compound  symmetry  case  method  remark  result  experimental value
Pd4Ti3  R-3, no. 148  cobalt substituting for palladium (8-fold site), 1-in-16 replacement  DFT-r2SCAN  -  substitution energy 0.52 eV  -
CrMo7N8  P3m1, no. 156  indium substituting for molybdenum (site 3 of 3), 1-in-14 replacement  r²SCAN+rVV10  -  substitution energy 3.19 eV  -
zirconium orthogermanate (101) surface  I4_1/a, no. 88  13.3-Å-thick slab  LAK  -  VBM depth below vacuum 6.44 eV  -
CoPt3  Pm-3m  Zr substituting for Pt, 1 in 24  DFT-HSE06  doubtful: it includes the strain energy of another functional's geometry  substitution energy -2.30 eV  -
VPt8  I4/mmm  (110) surface, 17.6 Å film  PET-OMat-S (machine-learned potential)  -  surface energy 1.80 J/m2  -
BeB2C2  Pmmn, no. 59  mercury substituting for boron (site 3 of 3), 1-in-16 replacement  DFT-r2SCAN  doubtful: the moment doesn't fit the electron count, so bands are partly filled on this k-mesh  computed largest gap near EF 0.465 eV; computed E_LUMO − E_HOMO 0.000 eV  -
Sr2Pt3Zn4In  C222  Ni substituting for Zn (site 1 of 3), 1 in 12  DFT-PBEsol  -  average DOS within approximately ±0.4 eV of the Fermi level 0.450 states/eV per atom  -
nickel phosphorus triselenide  C2/m, no. 12  atomically thin sheet, layer count 1  GAM  not the ground state  computed band-gap energy 0.00 eV  bulk NiPSe3 (C2/m): optical gap 1.2 eV
MoSr3O6  P2_1/c, no. 14  sulfur substituting for oxygen (site 3 of 3), 1-in-24 replacement  DD-PBE0  -  computed largest gap near EF 3.775 eV; computed E_LUMO − E_HOMO 3.775 eV  -
Sc6TeO12 (11-20) surface  R-3, no. 148  9.2-Å-thick slab  DFT-HSE06  -  surface energy 1.34 J/m2  -
RhAsP  P1, no. 1  neutral antisite rhodium on the phosphorus sublattice (site 2 of 2), supercell size: 36 atoms, reference: pure elements  DFT-HSE06  doubtful: it includes the strain energy of another functional's geometry  formation enthalpy 2.29 eV  -
NbBiBa2O6 (010) surface  C2/m, no. 12  12.0-Å-thick slab  DFT-r2SCAN  -  VBM depth below vacuum 5.26 eV  -
Sr2CN2F2  P-3m1  (10-11) surface, 9.6 Å film  DFT-r2SCAN  -  surface energy 0.41 J/m2  -
Pt2Mo  -  (001)-cut slab, around 12 Å in thickness  PBEsol+SOC  -  average DOS within approximately ±0.2 eV of the Fermi level 0.831 states/eV per atom  -
Al2Pt2Ba  P4/nmm, no. 129  neutral barium vacancy, supercell size: 30 atoms  DFT-r2SCAN  -  mean radial displacement of the defect's first coordination shell (positive outward) -0.070 angstrom; maximum host-atom displacement 0.160 angstrom  -
Hf4S5Te3  Pm, no. 6  neutral sulfur vacancy (site 1 of 5), supercell size: 24 atoms, reference: pure elements  DFT (LDA)  doubtful: it includes the strain energy of another functional's geometry  formation enthalpy 4.77 eV  -